First-principles data

When a Si atom (in Cl2HSi; bonded to H and 2 Cl, and to N of the surface) of reacted SiHCl3 (split into Cl2HSi (on Al and N) and Cl (on Al)) on clean (10-10)-oriented AlN surface (coverage 1.08 per nm²) is calculated with PBEsol ΔSCF on r²SCAN+rVV10 geometries (remark: not checked against measurements; other products may be lower), the core-level Si 2p3/2 binding-energy shift (relative to Si bonded to H and 3 Cl in gaseous SiHCl3) is -1.98 eV.